| Crystal | System | Method | Remark | Result |
|---|---|---|---|---|
| aqueous cleavage of the Si-C bond of SiF3-CH2SiH3 (a cluster model of SiC or SiCO) by water (helped by NH3) | 3 further explicit waters, etchant at 1 mol/L, associative path | ωB97M-V/C-PCM//B3LYP-D4 | this method missed its lab check; the change with temperature is unreliable | log₁₀(k_TST/s⁻¹) per bond (80 °C, [etchant] = 1 M) -6.8 |
| the aqueous cleavage of the Si-O bond of Si(CH3)(OH)2-OSi(OH)3 (a cluster model of a low-k organosilicate) by HF2⁻ with NH4⁺ | 3 further explicit waters, etchant at 1 mol/L, its parts already together, associative path | PBE0-D3(BJ)/SMD//B3LYP-D4 | this method missed its lab check; the change with temperature is unreliable | lg(k/s⁻¹) per bond from Eyring theory at 80 °C and c(preassociated etchant) = 1 mol/L 3.0 |
| cleavage of the Si–O bond in the oxynitride cluster model Si(NH2)(OH)2–OSiH3 of silicon oxynitride by F⁻ and NH4⁺ in water | 3 further explicit waters, etchant at 1 mol/L, its parts already together, associative path | r2SCAN-D4/SMD//B3LYP-D4 | this method missed its lab check; the change with temperature is unreliable | lg(k/s⁻¹) per bond from Eyring theory at 80 °C and c(preassociated etchant) = 1 mol/L 3.9 |
| SiH3-SiH3 + NH3 reaction in water (Si–Si cleavage, cluster model of Si) | 3 further explicit waters, etchant at 1 mol/L, direct path with no adduct | DLPNO-CCSD(T)/CBS//B3LYP-D4 plus ωB97M-V/SMD solvation | this method missed its lab check; rough, as its top isn't a saddle | log₁₀(k_TST/s⁻¹) per bond (25 °C, [etchant] = 1 M) -13.7 |
| the aqueous cleavage of the Ge-Si bond of Ge(SiH3)(OH)2-SiH3 (a cluster model of SiGe) by OH⁻ | no further explicit waters, etchant at 1 mol/L, associative path | PBE0-D3(BJ)/SMD//B3LYP-D4 | this method missed its lab check; the change with temperature is unreliable; with so few waters the barrier may be far off; ωB97M-V's barriers for Ge and SiGe are far above those from measured etch rates | log₁₀(k_TST/s⁻¹) per bond (80 °C, [etchant] = 1 M) 4.9 |
| aqueous-phase hydrolysis of the Sc-N linkage by water in the Sc(OH)F(H2O)-NHSc(OH)2(H2O) cluster representing ScN | 3 further explicit waters, in pure water, hydrolysis | ωB97M-V/C-PCM//B3LYP-D4 | this method missed its lab check; the change with temperature is unreliable; the metal has fewer neighbors than in many solids, so may react far more easily than its film; the metal may hold too few waters; ωB97M-V's barriers on metals are below measured ones; forms with a further bridge, which can be much lower, were left out | log10 of the reaction rate per bond in 1/s from the Eyring equation for pure water at 80 °C 2.3; log10 of the reaction rate per bond in 1/s from the Eyring equation for pure water at 160 °C 3.6 |
| aqueous-phase hydrolysis of the Y-O linkage by water in the YCl2(H2O)-OY(OH)2(H2O) cluster representing Y2O3 | 3 further explicit waters, in pure water, hydrolysis | LC-ωPBE-D3(BJ)/SMD//B3LYP-D4 | this method missed its lab check; the change with temperature is unreliable; the metal has fewer neighbors than in many solids, so may react far more easily than its film; the metal may hold too few waters; ωB97M-V's barriers on metals are below measured ones; forms with a further bridge, which can be much lower, were left out | log10 of the reaction rate per bond in 1/s from the Eyring equation for pure water at 80 °C 4.7; log10 of the reaction rate per bond in 1/s from the Eyring equation for pure water at 160 °C 6.0 |
| the aqueous cleavage of the Si-N bond of SiF3-N(SiH3)2 (a cluster model of silicon nitride) by acetic acid | 3 further explicit waters, etchant at 1 mol/L, associative path | ωB97M-V/C-PCM//B3LYP-D4 | this method missed its lab check; the change with temperature is unreliable; another of the molecules may react from a side branch more easily; ωB97M-V's Si-N barriers are far below those from measured etch rates | log₁₀(k_TST/s⁻¹) per bond (80 °C, [etchant] = 1 M) 2.8 |
| hydrolysis of the Ge–O bond of Ge(OH)3-OH in aqueous solution | 3 further explicit waters, in pure water, associative path | LC-ωPBE-D3(BJ)/SMD//B3LYP-D4 | this method missed its lab check; the change with temperature is unreliable | log10 of the reaction rate per bond in 1/s from the Eyring equation for pure water at 80 °C 1.9; log10 of the reaction rate per bond in 1/s from the Eyring equation for pure water at 160 °C 2.1 |
| breaking of the Si-O bond in a cluster model of SiO2, SiF3-OSiH3, on reaction with F⁻ in the aqueous phase | 4 further explicit waters, etchant at 1 mol/L, associative path | r2SCAN-D4/SMD//B3LYP-D4 | this method missed its lab check; the change with temperature is unreliable | log₁₀(k_TST/s⁻¹) per bond (80 °C, [etchant] = 1 M) 8.3 |
| aqueous-phase reaction of HF plus H3O⁺ with the indium silicate model cluster In(OH)2(H2O)–OSi(OH)3 that breaks the In–O bond | 3 further explicit waters, etchant at 1 mol/L, its parts already together, a path on which the metal first binds the new group | r2SCAN-D4/SMD//B3LYP-D4 | this method missed its lab check; the change with temperature is unreliable; the metal has fewer neighbors than in many solids, so may react far more easily than its film; the metal may hold too few waters; ωB97M-V's barriers on metals are below measured ones; forms with a further bridge, which can be much lower, were left out | lg(k/s⁻¹) per bond from Eyring theory at 80 °C and c(preassociated etchant) = 1 mol/L 6.8 |
| NbO(OH)2–ONbO(OH)2 + H3O⁺(aq) (Nb–O acid hydrolysis, Nb2O5 cluster model) | 3 further explicit waters, etchant at 1 mol/L, hydrolysis | ωB97M-V/C-PCM//B3LYP-D4 | this method missed its lab check; the change with temperature is unreliable; the metal has fewer neighbors than in many solids, so may react far more easily than its film; the metal may hold too few waters; ωB97M-V's barriers on metals are below measured ones; forms with a further bridge, which can be much lower, were left out | log₁₀(k_TST/s⁻¹) per bond (80 °C, [etchant] = 1 M) 8.1; log₁₀(k_TST/s⁻¹) per bond (160 °C, [etchant] = 1 M) 9.1 |
| scission of the Sn-O linkage in Sn(CH3)2(OH)-OSn(OH)2CH3, a cluster model for a tin-oxo photoresist, by the HF2⁻ anion in water | 3 further explicit waters, etchant at 1 mol/L, a path on which the metal first binds the new group | PBE0-D3(BJ)/SMD//B3LYP-D4 | this method missed its lab check; the change with temperature is unreliable; the metal has fewer neighbors than in many solids, so may react far more easily than its film; the metal may hold too few waters; ωB97M-V's barriers on metals are below measured ones; forms with a further bridge, which can be much lower, were left out | log₁₀(k_TST/s⁻¹) per bond (80 °C, [etchant] = 1 M) 7.0 |
| Si–Ge bond cleavage in SiH(OH)2-GeH3 (SiGe cluster model) by HF2⁻ and NH4⁺ in aqueous solution | 3 further explicit waters, etchant at 1 mol/L, its parts already together, associative path | PBE0-D3(BJ)/SMD//B3LYP-D4 | this method missed its lab check; the change with temperature is unreliable; ωB97M-V's barriers for Ge and SiGe are far above those from measured etch rates | lg(k/s⁻¹) per bond from Eyring theory at 80 °C and c(preassociated etchant) = 1 mol/L 3.5 |
| NH3-aided aqueous reaction of water with the SiGe model cluster GeH(SiH3)2-SiH3 that breaks the Ge–Si bond | 3 further explicit waters, etchant at 1 mol/L, direct path with no adduct | ωB97M-V/C-PCM//B3LYP-D4 | this method missed its lab check; the change with temperature is unreliable; ωB97M-V's barriers for Ge and SiGe are far above those from measured etch rates | log₁₀(k_TST/s⁻¹) per bond (80 °C, [etchant] = 1 M) -15.7 |
| the aqueous oxidation of the Zn-S bond of Zn(OH)(H2O)2-SH (a cluster model of ZnS) by Br2 | 3 further explicit waters, etchant at 1 mol/L, multistep oxidation | LC-ωPBE-D3(BJ)/SMD//B3LYP-D4 | this method missed its lab check; the change with temperature is unreliable; the metal has fewer neighbors than in many solids, so may react far more easily than its film; the metal may hold too few waters; ωB97M-V's barriers on metals are below measured ones | log₁₀(k_TST/s⁻¹) per bond (80 °C, [etchant] = 1 M) 4.8 |